DFT results

Formula, Space group, System, Theory, Result
ordered chalcopyrite ZnSnP2(110) slab, -, 5.9 Å thick, LDA, average nearest-neighbor distance 2.360 Å; slab thickness d between the centres of the outermost atoms 4.375 Å; smallest interatomic separation 2.300 Å
monoclinic PtPdTe4(010) slab, No. 12, 6.1 Å thick, PBEsol, average nearest-neighbor distance 2.617 Å; slab thickness d between the centres of the outermost atoms 3.886 Å; smallest interatomic separation 2.584 Å
trigonal NbMoCN(11-20) slab, No. 156, 7.3 Å thick, PBE, average nearest-neighbor distance 2.084 Å; slab thickness d between the centres of the outermost atoms 5.751 Å; smallest interatomic separation 2.011 Å
monoclinic Cd2Hg3ZnTe6(010) slab, No. 8, 13.5 Å thick, LDA, average nearest-neighbor distance 2.691 Å; slab thickness d between the centres of the outermost atoms 11.82 Å; smallest interatomic separation 2.580 Å
monoclinic ordered W0.5Mo0.5S2, No. 8, "2D form, layer count 1", r²SCAN+D3(BJ), average nearest-neighbor distance 2.402 Å; distance between the outermost atomic planes 3.118 Å; a 3.173 Å; b lattice parameter 5.496 Å
orthorhombic Ga2AlAs3(100) slab, No. 44, 10.1 Å thick, PBEsol, average nearest-neighbor distance 2.448 Å; slab thickness d between the centres of the outermost atoms 8.522 Å; smallest interatomic separation 2.425 Å
hexagonal InVC2(10-10) slab, No. 186, 14.8 Å thick, PBEsol, average nearest-neighbor distance 1.943 Å; slab thickness d between the centres of the outermost atoms 13.39 Å; smallest interatomic separation 1.800 Å
Hg2SeTe, R3m, "(11-20) surface, 6.9 Å film", r2SCAN, average nearest-neighbor distance 2.680 Å; slab thickness d between the centres of the outermost atoms 5.066 Å; smallest interatomic separation 2.613 Å
monoclinic Hf5ZrN6(100) slab, No. 12, 20.3 Å thick, r2SCAN, average nearest-neighbor distance 2.214 Å; slab thickness d between the centres of the outermost atoms 18.31 Å; smallest interatomic separation 2.100 Å
monoclinic TiSnS4, No. 12, "2D form, 2 layers thick", PBE+D3(BJ), average nearest-neighbor distance 2.463 Å; distance between the outermost atomic planes 8.624 Å; average layer-to-layer distance 5.687 Å
hexagonal CdTe(10-10) slab, -, 11.9 Å thick, PBEsol, average nearest-neighbor distance 2.772 Å; slab thickness d between the centres of the outermost atoms 9.822 Å; smallest interatomic separation 2.707 Å
orthorhombic Cs2S3(100) slab, No. 36, 15.1 Å thick, r2SCAN, average nearest-neighbor distance 2.626 Å; slab thickness d between the centres of the outermost atoms 14.67 Å; smallest interatomic separation 2.059 Å
GeO, P4/nmm, "sheet, 1 layer", r²SCAN+rVV10, average nearest-neighbor distance 2.059 Å; distance between the outermost atomic planes 2.117 Å; a 3.533 Å
WN, P63mc, "(10-10) surface, 5.0 Å film", PBEsol, average nearest-neighbor distance 1.909 Å; slab thickness d between the centres of the outermost atoms 3.480 Å; smallest interatomic separation 1.909 Å
WP, -, "(100) film, about 11 Å thick, with C for the outermost P", LDA, average nearest-neighbor distance 2.322 Å; distance between the outermost atomic planes 9.166 Å; distance from a substituent to the closest unsubstituted atom of the slab 2.140 Å
monoclinic CoGe(100) slab, -, 5.8 Å thick, PBE, average nearest-neighbor distance 2.365 Å; slab thickness d between the centres of the outermost atoms 4.390 Å; smallest interatomic separation 2.306 Å
trigonal TiSiC2(11-20) slab, No. 156, 4.9 Å thick, PBEsol, average nearest-neighbor distance 1.868 Å; slab thickness d between the centres of the outermost atoms 3.472 Å; smallest interatomic separation 1.796 Å
B2 AlRu(110) slab, No. 221, 4.2 Å thick, LDA, average nearest-neighbor distance 2.548 Å; slab thickness d between the centres of the outermost atoms 2.162 Å; smallest interatomic separation 2.548 Å
Heusler FeCo2In, Fm-3m, "(110) surface, 8.3 Å film", PBEsol, average nearest-neighbor distance 2.424 Å; slab thickness d between the centres of the outermost atoms 7.102 Å; smallest interatomic separation 2.347 Å
CoCuSi2, Pmc21, "(010) surface, 11.3 Å film", PBEsol, average nearest-neighbor distance 2.291 Å; slab thickness d between the centres of the outermost atoms 10.02 Å; smallest interatomic separation 2.239 Å
WGeSi, I4mm, "(100) surface, 6.6 Å film", PBE, average nearest-neighbor distance 2.594 Å; slab thickness d between the centres of the outermost atoms 5.217 Å; smallest interatomic separation 2.539 Å
BiSb3O2S4, -, 2D form, r2SCAN, average nearest-neighbor distance 2.310 Å; distance between the outermost atomic planes 3.231 Å; a 4.103 Å; b lattice parameter 10.26 Å; average distance between Sb and its 3 nearest neighbours 2.445 Å; average distance between Bi and its 3 nearest neighbours 2.204 Å
Al5P3As2, Imm2, "(100) surface, 4.0 Å film", PBE, average nearest-neighbor distance 2.331 Å; slab thickness d between the centres of the outermost atoms 2.770 Å; smallest interatomic separation 2.301 Å
LaMnSi, P4/nmm, "(100) surface, 8.0 Å film", PBE, average nearest-neighbor distance 2.552 Å; slab thickness d between the centres of the outermost atoms 6.240 Å; smallest interatomic separation 2.337 Å
SnGeH, -, "2D form, F substitution at the outermost H sites", PBE, average nearest-neighbor distance 2.134 Å; distance between the outermost atomic planes 9.525 Å; distance from a substituent to the closest unsubstituted atom of the slab 1.762 Å
orthorhombic ordered Hf0.5Ti0.5Si2(110) slab, No. 22, 6.3 Å thick, PBEsol, average nearest-neighbor distance 2.483 Å; slab thickness d between the centres of the outermost atoms 5.614 Å; smallest interatomic separation 2.416 Å
Fe2P-type Pd2Ge(10-10) slab, -, 17.4 Å thick, PBEsol, average nearest-neighbor distance 2.499 Å; slab thickness d between the centres of the outermost atoms 15.76 Å; smallest interatomic separation 2.420 Å
HfO2, P-3m1, "sheet, 1 layer", PBE+D3(BJ), average nearest-neighbor distance 2.101 Å; distance between the outermost atomic planes 1.935 Å; a 3.230 Å
rhombohedral ordered In0.5Al0.5P0.5As0.5(11-20) slab, No. 160, 4.1 Å thick, PBEsol, average nearest-neighbor distance 2.395 Å; slab thickness d between the centres of the outermost atoms 2.879 Å; smallest interatomic separation 2.298 Å
monoclinic TiMo5(100) slab, No. 10, 5.5 Å thick, PBE, average nearest-neighbor distance 2.531 Å; slab thickness d between the centres of the outermost atoms 4.045 Å; smallest interatomic separation 2.475 Å
trigonal ordered Hg0.5Zn0.5S(11-20) slab, No. 156, 5.9 Å thick, PBEsol, average nearest-neighbor distance 2.322 Å; slab thickness d between the centres of the outermost atoms 4.428 Å; smallest interatomic separation 2.244 Å
tetragonal Ag2CoSn(100) slab, No. 129, 8.2 Å thick, PBEsol, average nearest-neighbor distance 2.637 Å; slab thickness d between the centres of the outermost atoms 6.344 Å; smallest interatomic separation 2.493 Å